Computed values

crystal; space group; system; theory; result; expt.
ilmenite magnesium metastannate; -; -0.75% uniaxial strain along [0001]; DFT-PBEsol; "lattice constant a 5.287 Å; lattice constant c 13.99 Å; density 5.617 g/cm³; mean distance to the nearest neighbour 2.043 Å; shortest distance from Sn to its first shell of neighbours 2.040 Å; longest distance from Sn to its first shell of neighbours 2.139 Å"; unstrained MgSnO3 (rhombohedral, R-3): a = 5.234 Å
W2AlLiO8; P2, monoclinic; -2.25% biaxial strain in the (100) plane, other dimensions held; DFT-PBE; "energy relative to the unstrained cell 12.85 meV/atom; mean in-plane stress, positive in tension -8.520 GPa"; -
rock-salt lead(II) telluride; Fm-3m, cubic; -; GW (G₀W₀@PBE); theoretical band gap 0.9 eV; band gap 0.31 eV (direct)
InAgAu4La2; R-3m, rhombohedral; -; DFT-PBE; volume 24 Å³ per atom; -
Al2PAs; R3m; -; DFT-PBEsol; "elastic constant C13 42.20 GPa; elastic constant C33 153.4 GPa; elastic constant C44 37.39 GPa; Poisson's ratio (Hill average) 0.273; Vickers hardness (empirical estimate) 6.415 GPa; longitudinal speed of sound in a polycrystal 6.659 km/s"; -
ordered Zn0.5Hg0.5I2; P-4m2, tetragonal; +2.4% biaxial strain in the (001) plane, other dimensions held; PET-OMat-S+D3(BJ) (machine-learned potential); lowest optical phonon at the zone centre (negative if imaginary) 14.48 cm⁻¹; -
KCrAs2O7; C2; -1.5% biaxial strain in the (001) plane; DFT-PBEsol; lattice constant b 8.255 Å; -
Hf2GeO6; P-3m1, trigonal; -; DFT-PBEsol; volume 10 Å³ per atom; -
ZnCdGaAl3O8; R3m; +0.75% biaxial strain in the (0001) plane; MACE-MPA-0 (machine-learned potential); "energy relative to the unstrained cell 1.280 meV/atom; mean in-plane stress, positive in tension 2.515 GPa"; -
YSc2N3; I4/mmm; -; HSEsol; theoretical band gap 0.9 eV; -
CeNO4; Cmcm, orthorhombic; +3% uniaxial strain along [100]; DFT-PBE; "lattice constant a 5.444 Å; lattice constant b 9.029 Å; lattice constant c 8.443 Å; density 3.491 g/cm³; mean distance to the nearest neighbour 1.566 Å; shortest distance from N to its first shell of neighbours 1.290 Å"; -
In2RhMn; Fm-3m, cubic; at 3 GPa; LDA (VWN); net magnetic moment 0.9 μB per atom; -